revPBE predicts that Al3 In1 N4 in Pm-3m, cubic (remark: doubtful: it includes the strain energy of another functional's geometry) has an AlN–InN mixing energy (Fm-3m endmembers as reference) of 292.7 meV/atom.
MACE-MPA-0 (machine-learned potential) predicts that Al1 In1 N2 in P4/mmm, tetragonal has an AlN–InN mixing energy (Fm-3m endmembers as reference) of 269.5 meV/atom.